formula  method  centre of gravity of the d band [eV]  energy of the most favorable exchange with the second layer [eV]  overpotential for ORR [V]  η_HER [V]  dissolution potential [V]
Rh/Ir/Ru(0001) under +2% strain  Ours   (PBE)  -1.88  0.13  1.50  0.44  0.72